First-principles data

r2SCAN+D3(BJ) run on C4H8N10O8 [P-1], +0.8% biaxial strain in the (010) plane finished: energy relative to the unstrained cell = 0.108 meV/atom, mean in-plane stress, positive in tension = 0.224 GPa